Computed values

* MgZnO2 [Cm], -1.6% biaxial strain in the (001) plane: PBEsol+D3 me* 0.26 m₀
* orthorhombic BiMoN₃ [Ama2, orthorhombic], under uniaxial strain of +1% in the [100] direction: SCAN me* 0.39 m₀
* Na8AgAuBr6 [Immm]: r2SCAN meta-GGA me* 0.31 m₀
* YTaN2O [P3221]: HLE17 me* 0.54 m₀
* CsHS [P21/m], on the lattice of CsHSe: DFT (PBEsol) me* 0.38 m₀
* triclinic C₆H₁₀Cl₄N₄Ni [P1̄, triclinic]: r²SCAN+rVV10 (remark: doubtful) me* 2.47 m₀
* RhC6N6H3 [P-31m], -2.4% biaxial strain in the (0001) plane: DFT (PBEsol) (remark: doubtful) me* 1.92 m₀
* 2H-YCuO₂ [P6₃/mmc, hexagonal], (101̄0) in-plane biaxial strain of +1.2%: HSE06 hybrid DFT me* 0.78 m₀
* monoclinic TiS₃ (titanium trisulphide) [P2₁/m, monoclinic]: SCAN+rVV10 me* 0.85 m₀
* orthorhombic SrNb₂O₆ (strontium metaniobate) [Pmma, orthorhombic]: DFT (PBEsol) me* 0.68 m₀
* orthorhombic Cs₃AuGe₄ [Pmmn, orthorhombic]: DFT (PBEsol) me* 0.91 m₀
* trigonal Li₃AcBi₂ [P3̄m1, trigonal]: N12-SX me* 0.22 m₀